Simulation summary

crystal & space group & measured & method & remark & formation energy per atom [eV/atom] \\
\hline
Zn$_{6}$HgSe$_{7}$ & R3m & - & r2SCAN+rVV10 & doubtful: it includes the strain energy of another functional's geometry & -0.7 \\
Al$_{5}$Os$_{6}$Mn & Cmmm & - & MACE-MPA-0 (machine-learned potential) & - & -0.4 \\
SnSc$_{2}$O & P6$_{3}$/mmc & - & MS2 & doubtful: it includes the strain energy of another functional's geometry & -1.8 \\
Pt$_{3}$VS$_{3}$Se$_{5}$ & P3m1 & - & MS0 & doubtful: it includes the strain energy of another functional's geometry & -0.4 \\
Ni$_{2}$Ru$_{4}$Ti$_{2}$B & I4/mmm & - & MACE-MPA-0 (machine-learned potential) & - & -0.4 \\
NiTi austenite & - & formation enthalpy -67.7 kJ/mol (B2, 298.15 K, calorimetry) & GGA-PBEsol & - & -0.4 \\
In$_{3}$La & Pm$\bar{3}$m & formation enthalpy -209 kJ/mol (AuCu3 type, 298 K, calorimetry) & WC & - & -0.5 \\
Ga$_{2}$Cu$_{6}$Ca & P4/mmm & - & r²SCAN & - & -0.2 \\
Sn2Ge2Si3 & R3m & - & vdW-DF & doubtful: it includes the strain energy of another functional's geometry & 0.2 \\
Sn$_{4}$AgAuPd$_{4}$ & Pm & - & HSE & - & -0.5 \\
Pb$_{3}$Ga$_{3}$Au$_{4}$ & P3m1 & - & AM05 & - & 0.0 \\
PbAs4Se7 & P-3m1 & - & rev-vdW-DF2 & - & -0.2 \\
MoCa$_{2}$SrN$_{4}$ & Pmn2$_{1}$ & - & HSE & - & -1.0 \\
AlCo$_{4}$Pt$_{4}$ & I4/mmm & - & GGA-PBEsol & - & -0.3 \\
CuV2Se6 & C2/m & - & MACE-MPA-0 (machine-learned potential) & doubtful: it includes the strain energy of another functional's geometry & -0.4 \\
MoPd5Si4 & P4/mmm & - & rev-vdW-DF2 & doubtful: it includes the strain energy of another functional's geometry & -0.2 \\